HSE06 predicts that LaNiO6Br (P312) (remark: not the ground state) has an incompressibility of 141 GPa. optPBE-vdW predicts that paraelectric BaAl2O4 (-1.2% (0001) biaxial strain) (remark: doubtful) has a m_h* (harmonic average over directions) of 2.174 mₑ. PET-OMat-S (machine-learned potential) gives Ca2Pt2Hg (Immm) a V/N of 22.9 Å³ per atom. PET-OMAD-S (machine-learned potential) predicts that Pb5ZnSeTe5 (P3m1) has an enthalpy of formation of -0.34 eV atom⁻¹. r²SCAN predicts that Y3Pd (Cmcm) (external pressure of 6 GPa) has a unit-cell parameter a of 3.731 angstrom, a unit-cell parameter b of 11.99 angstrom, a c of 8.987 angstrom, a density of 6.167 g cm⁻³, a ⟨d_NN⟩ of 2.887 angstrom and an avg. NN distance at the Pd site (8 neighbors) of 2.961 angstrom. r²SCAN gives A15 Nb3Sn (+3% (001) biaxial strain) a calculated band gap of 0.00 eV. Measurements on unstrained Nb3Sn (A15, Pm-3n) find a band gap of 0 eV (a metal, no gap). HSE06 gives La3Rh2ZnGa2 (Imm2) a calculated band gap of 0.00 eV. PET-MAD-S 1.6 (machine-learned potential) predicts that Sc3RhGaAl2SnGe (Ima2) has an enthalpy of formation of -0.82 eV atom⁻¹. PBEsol gives 15R-ZnS (R3m) (+3% biaxial strain in the (0001) plane) an electron effective mass of 0.16 mₑ. Experimentally, unstrained ZnS (phase not stated) has an electron mass of 0.28 m_e (at Γ). HISS predicts that ordered Ge6.5Si0.5C (Cm) (ε_[001] = -3%, uniaxial) has a V/N of 18.8 Å³ per atom. r²SCAN predicts that SrNiCoSn2 (P4/nmm) has a density of 7.126 g cm⁻³, a ⟨d_NN⟩ of 2.714 angstrom, a unit-cell parameter a of 4.527 angstrom, a c of 10.06 angstrom and an avg. NN distance at the Co site (5 neighbors) of 2.588 angstrom. PBEsol predicts that MgCo2AsP (Fmm2) (atomic ordering with Fmm2 symmetry) has a magnetic moment per atom of 0.15 μB per atom.